DFT results

When Nb₃Ni₅Sb₅ (C2) is calculated with DFT-r2SCAN, the harmonic mean of the directional hole effective masses is 0.926 m₀.

When Sn₂SiSeS₃ (Cm) is calculated with DFT-PBEsol (remark: doubtful), the harmonic mean of the directional hole effective masses is 0.291 m₀.

When Mg2Cd3S4Se (Imm2) is calculated with DFT-PBEsol, the harmonic mean of the directional hole effective masses is 0.436 m₀, the Hill shear modulus is 17.04 GPa, the E_Hill is 46.51 GPa, the ν_H is 0.365 and the longitudinal wave velocity of the polycrystalline aggregate is 4.465 km/s.

We ran r²SCAN-L on RbCaH₃ (Pm3̄m) and found that its harmonic mean of the directional hole effective masses is 1.601 m₀.

We ran DFT-PBEsol on LiBa2CuP2 (P-6m2) (remark: doubtful: the gap is so narrow that the bands may be inverted) and found that its harmonic mean of the directional hole effective masses is 0.197 m₀.

We ran SG4 on CdZn₂S₂Te (P3m1) (remark: doubtful: the gap is so narrow that the bands may be inverted) and found that its harmonic mean of the directional hole effective masses is 0.187 m₀.

We ran DFT-r2SCAN on CdZn₃SeS₂Te (Imm2) and found that its harmonic mean of the directional hole effective masses is 0.323 m₀ and its mixing energy relative to CdZn₃Se₃Te and CdZn₃S₃Te in the Imm2 structure is 0.337 meV atom⁻¹.

We ran rVV10 on PbCdBr2I2 (C2/m) (remark: doubtful) and found that its harmonic mean of the directional hole effective masses is 0.736 m₀.

We ran mBEEF on Al₆AsSb₅ (C2) and found that its harmonic mean of the directional hole effective masses is 0.221 m₀.

We ran r²SCAN+D3(BJ) on a sheet of Pd2GeO6 (C2/m) (2 layers) and found that its harmonic mean of the directional hole effective masses is 2.666 m₀.

We ran r²SCAN+D3(BJ) on LiCdI₃ (C2/m) and found that its harmonic mean of the directional hole effective masses is 0.800 m₀.

We ran TASK on ordered Mg₀.₅Cd₀.₅S (Cm) and found that its harmonic mean of the directional hole effective masses is 0.714 m₀.

When InAlS2Se (Cmc21) is calculated with r²SCAN+D3(BJ), the harmonic mean of the directional hole effective masses is 0.840 m₀.

When ordered Cd₀.₆₂₅Hg₀.₃₇₅O (P1) is calculated with r²SCAN+D3(BJ) (remark: doubtful), the harmonic mean of the directional hole effective masses is 1.045 m₀.

When Ag₄AlGa₃Se₈ (P1) is calculated with r²SCAN+SOC, the harmonic mean of the directional hole effective masses is 0.305 m₀.

We ran BEEF-vdW on B₄P₂AsSb (Cm) and found that its harmonic mean of the directional hole effective masses is 0.277 m₀.

When HgAl4Sb4Te (Cm) is calculated with DFT-PBEsol, the harmonic mean of the directional hole effective masses is 0.171 m₀.

When a sheet of ZrS2 (R-3m) (3 layers) is calculated with DFT (LDA), the harmonic mean of the directional hole effective masses is 0.242 m₀.

We ran r²SCAN+D3(BJ) on Sn2PtS2Se4 (Cm) (remark: doubtful) and found that its harmonic mean of the directional hole effective masses is 0.582 m₀.

We ran DFT (LDA) on Li2TeF6 (P-31m) and found that its harmonic mean of the directional hole effective masses is 1.395 m₀.

When Sb₆Se₆TeS₂ (Cm) is calculated with r²SCAN+D3(BJ), the harmonic mean of the directional hole effective masses is 0.276 m₀ and the mixing energy relative to Sb₂Se₂Te and Sb₂Se₂S in the R3m structure is 2.199 meV atom⁻¹.

We ran DFT (LDA) on Fr₃KBr₂Cl₂ (Cmmm) (remark: doubtful) and found that its harmonic mean of the directional hole effective masses is 1.283 m₀.

We ran r²SCAN+rVV10 on Y₂STeSe (Cm) and found that its harmonic mean of the directional hole effective masses is 1.173 m₀.

When ordered Ta₁.₂₅Nb₀.₇₅O₃ (P1) is calculated with DFT-PBEsol, the harmonic mean of the directional hole effective masses is 2.358 m₀ and the mixing energy relative to Nb₂O₃ and Ta₂O₃ in the R3̄ structure is -20.86 meV atom⁻¹.

When BaZrO₃ (R3̄) is calculated with DFT-PBEsol (remark: doubtful), the harmonic mean of the directional hole effective masses is 2.887 m₀.

We ran DFT-PBEsol on Rb₆Tl₃As₂P (C2) (remark: doubtful: the gap is so narrow that the bands may be inverted) and found that its harmonic mean of the directional hole effective masses is 0.535 m₀.

When a 2D sheet of Sn₂ZnO₃ (Pmn2₁) (2 layers) is calculated with DFT (LDA), the harmonic mean of the directional hole effective masses is 1.881 m₀.

When Ti₄NiPt₃Ge₄ (P4̄3m) is calculated with DFT-PBEsol, the harmonic mean of the directional hole effective masses is 0.699 m₀, the Hill shear modulus is 69.87 GPa, the E_Hill is 183.6 GPa, the highest Gamma-point phonon wavenumber of the calculated cell is 299.0 cm-1, the mixing energy relative to TiPtGe and TiNiGe in the F4̄3m structure is 13.58 meV atom⁻¹ and the ν_H is 0.314.

We ran rev-vdW-DF2 on GaAl₂Se₃ (C2/m) and found that its harmonic mean of the directional hole effective masses is 0.628 m₀.

We ran r²SCAN+D3(BJ) on a sheet of Ga6Se5S (Cm) (2 layers) (remark: doubtful) and found that its harmonic mean of the directional hole effective masses is 3.087 m₀.

We ran MS0 on ordered MgSe₀.₈Te₀.₂ (I4̄m2) and found that its harmonic mean of the directional hole effective masses is 0.748 m₀.

We ran DFT-r2SCAN on Zn₂Hg₂S₃Se (Pm) (remark: doubtful) and found that its harmonic mean of the directional hole effective masses is 0.694 m₀.